1. NpOAt [P4/nmm]: r2SCAN+rVV10 shifted to the HSE06 gap threshold energy for direct absorption of 1 per micrometer 2.81 eV, theoretical absorption onset energy minus bandgap 0.11 eV, threshold energy for direct absorption of 10 per micrometer 2.85 eV, direct-transition absorption coefficient α(589 nm) 0.00 per μm, limiting efficiency of a 0.5-micrometre-thick solar cell based on the direct absorption spectrum 6.7 %
2. AgBi2CuSe4 [Pmn2_1]: r2SCAN+rVV10 atomic volume 28.6 Å3/atom